DFT results

Q: What does r2SCAN give for ScRuZn (#74)?
A: The magnitude of the Ru quadrupole coupling constant is 72.2 MHz, the maximum ruthenium nuclear quadrupole resonance (NQR) frequency is 21.6 MHz, the Vzz(Zn) is 7.86 ×10²¹ V/m², the ηQ(Zn) is 0.98, the magnitude of the Zn quadrupole coupling constant is 23.2 MHz and the maximum zinc nuclear quadrupole resonance (NQR) frequency is 6.16 MHz.

Task: estimate the r2SCAN result for Ca₂RhPd₃As₄ (#115).
Answer: number of 4d electrons per rhodium atom in filled states 8.4, band center ε_4d − EF of occupied Rh states -2.62 eV, number of 4d electrons per palladium atom in filled states 9.3, band center ε_4d − EF of occupied Pd states -3.70 eV, number of 4s electrons per arsenic atom in filled states 1.7 and band center ε_4s − EF of occupied As states -11.53 eV

Task: estimate the r2SCAN+SOC result for C32H30Cl2N6Pd (C2).
Answer: SOC-induced valence-band spin splitting 9 meV and spin-orbit-induced spin splitting in the conduction band 5 meV

Q: What does r2SCAN give for Sc₂Ni₃Si (#194)?
A: The E_f is -0.7 eV atom⁻¹.

Q: What does HSE06 give for CsCr(NH₃)₆(ClO₄)₂Cl₂ (#148)?
A: The calculated energy gap is 6.1 eV.

Task: estimate the r2SCAN result for V₂Ga₅ (#127).
Answer: plasma energy 1.64 eV, root-mean-square Fermi velocity 2.85 ×10⁵ m/s, ρ0λ product 57.9 ×10⁻¹⁶ Ω m², lowest plasma frequency ωp 1.16 eV, ωp,max 1.83 eV and figure of merit ρλ along the optimal transport axis 48.6 ×10⁻¹⁶ Ω m²

Task: estimate the r2SCAN result for Mg2Ru5AlP2 (P4/mbm).
Answer: average partial charge on magnesium by Bader partitioning 1.64 e, average partial charge on ruthenium by Bader partitioning -0.86 e, average partial charge on aluminum by Bader partitioning 1.73 e and average partial charge on phosphorus by Bader partitioning -0.35 e

Task: estimate the r2SCAN result for RbSr2IrO5 (Immm).
Answer: E above hull 13 meV/atom, cohesion energy 4.89 eV atom⁻¹, mass density 6.38 g/cm3 and formation energy E_f calculated with spin–orbit coupling (SOC) -2.054 eV atom⁻¹

Task: estimate the r2SCAN result for LaNiPdGa (#164).
Answer: E_f -0.7 eV atom⁻¹

Task: estimate the HSE06 result for NaAgRuCl₆ (#163).
Answer: calculated lowest direct bandgap 1.46 eV

Q: What does r2SCAN give for La2Rh2AsPO2 (P4mm)?
A: The magnetic moment per atom is 0.1 μB/atom.

Task: estimate the r2SCAN result for Ta₁₄NbW (#65).
Answer: spectral position of the reflectivity minimum 560 nm and reflectance at the dip minimum 39 %

Q: What does r2SCAN give for Sr₃PuO₆ (#148)?
A: The electron effective mass for density of states calculations is 16 m_0, the conduction band effective density of states Nc at 300 K is 1.7e+21 cm^-3, the separation between the lowest conduction band and the next one of the same spin is 0.00 eV, the absolute energy difference between the majority- and minority-spin conduction band edges is 0.60 eV, the mh* is 16 m_0 and the m*_DOS,h is 7.8 m_0.

Task: estimate the r2SCAN result for Nb4FeSi (I422).
Answer: largest sphere-integrated spin magnetic moment 1.90 μB

Task: estimate the r2SCAN result for BaNi₃Si₂ (#12).
Answer: number of 5p electrons per barium atom in filled states 6.0, band center ε_5p − EF of occupied Ba states -13.63 eV, number of 3d electrons per nickel atom in filled states 8.9, band center ε_3d − EF of occupied Ni states -2.20 eV, number of 3p electrons per silicon atom in filled states 3.3 and band center ε_3p − EF of occupied Si states -3.30 eV

Q: What does r2SCAN+U give for Sr₂NiFeO₆ (#225)?
A: The PDOS(EF) of strontium 4d orbitals per eV per atom of Sr is 0.020, the PDOS(EF) of nickel 3d orbitals per eV per atom of Ni is 0.14, the PDOS(EF) of iron 3d orbitals per eV per atom of Fe is 0.067 and the PDOS(EF) of oxygen 2p orbitals per eV per atom of O is 0.53.